First-principles data

Hf1 Ta1 (space group Pm-3m) by SevenNet-0 (machine-learned potential) => energy of mixing from Ta and Hf in the Im-3m structure 110.0 meV/atom